Computed values

Task: estimate the r2SCAN+rVV10 result for the etch step (*Ge)GeH3 + *Ge-H → *Ge + *Ge + GeH4(g) (GeH4 leaving, with a neighbour's H; once the site has reacted with 2 H2) on Ge(100)(2×1) with two H atoms per dimer (one on each Ge) (1.28 nm² cell) (remark: its k-points omit Γ, so the gap may be too wide).
Answer: highest occupied orbital energy of the initial slab on the absolute vacuum scale -4.96 eV and slab conduction band minimum (CBM) including surface states, relative to vacuum, before reaction -3.47 eV